{"compound": "Pd4BiAs3", "space_group": "Imm2", "system": "(100) surface, 9.7 Å film", "method": "r2SCAN+SOC", "remark": "doubtful: it includes the strain energy of another functional's geometry", "surface energy [J/m2]": 0.7}